With r2SCAN with semicore states, we obtain for an O atom (bonded to 1 In and 3 Zn at 1.93 to 2.36 Å) in amorphous InGaZnO$_{4}$ (a-InGaZnO$_{4}$) (quenched sample no. 8, free of defects) (remark: such values missed their lab check; a learned potential made the glass) a NQCC C_Q for ¹⁷O of 1.86 MHz.